Calculated properties

Q: What does ωB97X-D3(BJ) give for gaseous Mg(EtCp)(NH2)⁻ (doublet, anion of: amido(ethylcyclopentadienyl)magnesium) (remark: the ion is at best metastable)?
A: The shortest Mg-C distance (center to ligand) is 2.439 Å, the longest Mg-C distance (center to ligand) is 2.460 Å, the Mg-N distance is 1.958 Å and the EtCp-Mg-N angle is 125 degrees.